Computed values

LAK on r2SCAN geometries run on a-InGaZnO (In:Ga:Zn = 5:1:6), Zn atom (bonded to 4 O; to 5 O without the defect; 2.79 Å from the defect) at an O vacancy (charge +2; the missing O was bonded to 1 In and 2 Zn; nearest metals In at 2.2 Å, Zn at 2.7 Å, Zn at 2.8 Å, Zn at 2.8 Å and Zn at 3.0 Å) (remark: such values missed their lab check; a learned potential made the glass; includes a lasting rearrangement of the glass; the sign means little, as η is near 1) finished: C_Q(⁶⁷Zn) = -27.2 MHz
PBEsol on HSE06 geometries run on InGaZnO4 [P2/m], Li on Zn's site next to Li on Zn's site, Ga and Zn ordered in rows, charge -1, spin 1/2, about Cs symmetry, nucleus: O with 2 Ga at 1.86 to 2.12 Å and 2 Zn at 2.03 Å, 2.67 Å from the atom with the most spin finished: isotropic ¹⁷O hyperfine constant A_iso = -0.01 MHz, ¹⁷O anisotropic hfi parameter (A∥ − a)/2 = -9.78 MHz, nuclear quadrupole coupling constant of ¹⁷O = -2.57 MHz, spin density integrated over the atom's Voronoi cell = 0.056 electrons
DFT (r2SCAN) run on ZnO (P63mc) with V on 1.39% of the Zn sites (5.9×10²⁰ cm⁻³), periodic array of neutral dopants, at the undoped r2SCAN lattice, no spin-orbit coupling (remark: not checked against measurements) finished: impurity scattering potential for electrons (rms matrix element times cell volume) at q = 0.40 Å⁻¹ and 0.54 eV from the conduction band edge = 9 eV Å³
r2SCAN on r2SCAN+rVV10 geometries run on bare θ-TaN(0001), ending in Ta, surface Ta atom (bonded to 3 N, and to 2 C and O of the adsorbate; level with the adsorbate-free surface's top heavy atom; one of 2 alike) beside reacted hexafluoroacetylacetone (enol) (split into C5HF6O2 (on Ta) and H (on Ta)), coverage 1.12 per nm² (remark: the surface is metastable, as it has a lower form; other products may be lower) finished: Bader atomic charge q(Ta) in the electronic ground state = 1.23 e, Bader atomic charge q(Ta) in the core-hole final state, hole charge counted = 0.64 e
rev-vdW-DF2 run on N out-diffusion at the Mo(111) surface, weakest-bound of 3 N adatoms per supercell (5.8 atoms/nm²), from its preferred site 2.15 to 4.3 Å below the surface to its preferred subsurface site in the top 2.15 Å, others still adsorbed (remark: not checked against measurements) finished: effective barrier for the overall process, ZPE not included = 1.27 eV, change in the energy barrier on including zero-point energy = -0.03 eV, pre-exponential factor k0 of the rate coefficient at 300 °C = 7.2e+12 s⁻¹
r2SCAN+rVV10 on rev-vdW-DF2 geometries run on pristine (0001) surface of hexagonal La₂O₃, ordered monolayer of the phosphonic acid C12H27O3P (R-PO(OH)2 → RPO3H* + H*, R = dodecyl, H* on a surface anion), grafting density 3.74 molecules/nm², 2 per simulation cell (remark: not checked against measurements; protons moved, so the layer isn't quite the equation's product; includes a rearrangement of the surface) finished: reaction energy per molecule relative to the uncoated surface and gas-phase molecules (negative = favorable) = -4.79 eV
HSE06 on r2SCAN geometries run on a-InGaZnO (In:Ga:Zn = 2:1:3), O atom (bonded to 1 In and 2 Zn; 3.74 Å from the defect) at an O vacancy with one H 3.6 Å away (charge -1; as H on metal; the missing O was bonded to 1 In, 2 Ga and 1 Zn; the metals nearest to the vacant site are Ga at 1.3 Å, In at 1.7 Å, Zn at 2.7 Å, Ga at 3.1 Å and Zn at 3.3 Å) (remark: such values missed their lab check; a learned potential made the glass; metals trap two of the electrons, and in HSE06 such forms are almost never as stable as charge +1) finished: ¹⁷O QCC (C_Q) = 4.88 MHz
RPBE on r2SCAN geometries run on C1 Ta2 [P3̄m1], vacancy-mediated migration of Zr, substitutional on the Ta site, paired with V_Ta (remark: the same calculation in r2SCAN missed its lab check) finished: Ea for diffusion at constant cv = 3.11 eV
HSE06 + one-dimensional multiphonon theory run on wurtzite ZnO [P63mc], Ag on Zn's site next to a vacancy of Zn, net spin 1 μB at charge -2 and 0 μB at charge -3 (remark: the pair isn't bound at some charges; such values missed their lab check badly, and real capture can be far faster) finished: electron-capture cross section of the -2 charge state at 300 K, direct multiphonon process = 8.4e-21 cm², electron-capture cross section of the -2 charge state at 150 K, direct multiphonon process = 2.7e-24 cm², electron-capture cross section of the -2 charge state at 450 K, direct multiphonon process = 2e-19 cm², direct multiphonon rate coefficient for electron capture at T = 300 K into the defect with initial charge q = -2 = 2e-13 cm³/s, Eσ for electron capture near 300 K, initial charge state q = -2 = 0.24 eV
DFT (r2SCAN) run on interstitial H near the SiO₂/4H-SiC interfaces on both polar faces (model 3), 2.4 Å into the amorphous SiO2 from interface 2, the C face, (000-1), of 4H-SiC against SiO2, bonded to 1 O at charge +1, bonded to 1 O at charge -1, Fermi level at the VBM of 4H-SiC, against H2 molecules (remark: one site in one model; its depth differs with its charge; not checked against measurements) finished: defect formation energy in charge state +1 = -0.46 eV
PBEsol on HSE06 geometries run on theta-Al₂O₃, Si-for-Al substitution complexed with a Hf-for-Al substitution, charge -1, spin 1/2, on the Al site with 4 O at a mean 1.77 Å and the Al site with 6 O at a mean 1.93 Å, about Cs symmetry, nucleus: Al with 6 O at 1.78 to 1.98 Å, 3.08 Å from the atom with the most spin, mean of 2 alike (remark: the isotropic part lacks core polarization) finished: isotropic ²⁷Al HFCC = 55.4 MHz, ²⁷Al dipolar hyperfine coupling b (A∥ = a_iso + 2b) = 1.62 MHz
r2SCAN+rVV10 on rescaled rev-vdW-DF2 geometries run on single Sc-for-Al substitution 2.2 Å under the mixed Al–Rh termination of RhAl(110) (remark: the same calculation in rev-vdW-DF2 missed its lab check on pure metals) finished: reaction energy ΔE for host + Sc(s) → Sc-substituted host + Al(s) = 0.22 eV, energy change on moving the impurity to this site from an equivalent site 4.3 Å below the surface = -0.01 eV
optB88-vdW//rev-vdW-DF2 run on TaF5 adsorbed on Si-terminated TaSi2(10-12) precovered with 11.8 Si per nm², 1.53 nm² cell (remark: the same calculation in rev-vdW-DF2 missed its lab check on clean surfaces) finished: Ead (negative = bound) = -0.96 eV, ΔΔE_ads vs. clean surface (positive = weaker binding) = -0.11 eV
RPBE run on Fe solute atom at the [11̄0]-axis Σ11 symmetric tilt CSL boundary on the (113) plane of fcc Cu, Γ = 1/0.85 atoms/nm² (remark: only its sign in r2SCAN was checked against measurements) finished: Rice-Wang ΔW_sep per solute, no solute migration to a better surface site after cleavage (< 0 embrittling) = 0.33 eV
LC-ωPBE-D3(BJ)/SMD//B3LYP-D4 run on aqueous-phase hydrolysis of the Sc-O linkage by water in the Sc(OH)₂(H₂O)-OSc(OH)₂(H₂O) cluster representing Sc₂O₃, hydrolytic cleavage in neat water with 3 additional explicit waters (remark: this method missed its lab check; the metal has fewer neighbors than in many solids, so may react far more easily than its film; the metal may hold too few waters; ωB97M-V's barriers on metals are below measured ones; forms with a further bridge, which can be much lower, were left out) finished: overall free-energy barrier ΔG‡ (25 °C, largest climb from the reactants or any earlier minimum) = 33.8 kJ mol⁻¹, log10 of the reaction rate per bond in 1/s from the Eyring equation for pure water at 25 °C = 6.9
BEEF-vdW on rev-vdW-DF2 geometries run on bare (110) surface of NiAl, ordered monolayer of the carboxylic acid C12H24O2 (R-COOH → RCOO* + ½ H2, R = undecyl), grafting density 4.33 molecules/nm², 1 per simulation cell (remark: not checked against measurements) finished: reaction energy per molecule relative to the uncoated surface and gas-phase molecules (negative = favorable) = -2.12 eV, work function of the bare surface = 4.93 eV
harmonic transition-state theory on r2SCAN+rVV10//rev-vdW-DF2 run on reaction Si3H8* → SiH3SiH2* + SiH3* on Ni-terminated δ-Ni2Si(100) (axes b < a < c) precovered with 2.9 PF3 per nm², A = 1.05 nm² (remark: the same calculation in rev-vdW-DF2 missed its lab check on clean surfaces' barriers; the layer rearranges into a higher form than its reference, and a lower one may exist; an adsorbate has partly split; it may split as it lands; the barrier may be too low, as DFT didn't follow the whole path) finished: log10 of the forward rate constant in s⁻¹ at 200 °C = 8.5, log10 of the forward rate constant in s⁻¹ at 300 °C = 9.2, log10 of the forward rate constant in s⁻¹ at 400 °C = 9.7
RPBE//r2SCAN+rVV10 run on α-cristobalite SiO2(101) with 4.9 single silanols per nm², etch step (*NH)Si(CH3)3 + HCl(g) → *NH2 + SiCl(CH3)3(g) (HCl breaking the last Si-N back bond), 1.63 nm² cell (remark: not checked against measurements) finished: E_rxn (non-interacting products minus non-interacting reactants) = -0.70 eV, E(adsorbed products) − E(separated reactants) = -0.58 eV, desorption energy E_des of the volatile product = -0.12 eV
r2SCAN+rVV10 run on Zn(C2H5)2 on bare Nb(110), non-dissociative adsorption, θ = 0.81 nm⁻² (remark: this method missed its lab check; at best metastable, as a reacted form is lower in r2SCAN+rVV10) finished: energy of adsorption, negative when adsorption is favorable = -1.83 eV
DFT-PBEsol run on a single Sb adatom on Pd(100) finished: nearest Pd neighbor distance at the minimum-energy binding site = 2.56 Å, height above the topmost atom of the clean surface at the most stable adsorption site = 1.66 Å, atoms-in-molecules (AIM) charge at the lowest-energy site = 0.59 e, abs(ms) of the adatom from Hirshfeld partitioning, lowest-energy adsorption site = 0.00 μB
rev-vdW-DF2//r2SCAN+rVV10 run on AlHMe2 adsorbed on Si(111), with one H on each top Si atom, non-dissociative adsorption, θ = 0.87 nm⁻² (remark: not checked against measurements; counts from the monomer, though the vapour can be largely dimers) finished: energy of adsorption, negative when adsorption is favorable = -0.41 eV
LAK on r2SCAN geometries run on a-InGaZnO (In:Ga:Zn = 2:3:1), Zn atom (bonded to 4 O; 3.89 Å from the defect) at an O vacancy (charge +2; the missing O was bonded to 1 In and 2 Ga; nearest metals Ga at 2.0 Å, In at 2.0 Å, Ga at 3.0 Å, Ga at 3.1 Å and Ga at 3.5 Å) (remark: such values missed their lab check; a learned potential made the glass) finished: C_Q(⁶⁷Zn) = 24.9 MHz
DFT (r2SCAN) run on Si2 Zr1 [Cmcm], free-standing [001] nanowire (d = 0.84 nm), 12 atoms/cell, cell formula Zr₄Si₈, 300 K, I ∥ wire axis (remark: not checked against measurements; magnetic here, unlike the bulk, perhaps spuriously; another spin state competes) finished: conductance in the ballistic limit (Fermi energy shifted by -0.2 eV) = 1.90 G₀, conductance in the ballistic limit (Fermi energy shifted by -0.1 eV) = 2.69 G₀, conductance in the ballistic limit (Fermi energy shifted by +0.1 eV) = 2.81 G₀, conductance in the ballistic limit (Fermi energy shifted by +0.2 eV) = 2.92 G₀
r2SCAN+rVV10 run on Cl-covered In₀.₅Ga₀.₅As(110) at a coverage of 12.3 Cl atoms/nm², starting from the clean surface, removal of one surface atom as GaCl3(g), cell area 1.46 nm² (remark: not checked against measurements; a rebuilt layer, which a real surface needn't reach; an upper bound; the alloy is an ordered stand-in) finished: removal energy of the most easily removed site found, with surface species providing any ligands = 1.22 eV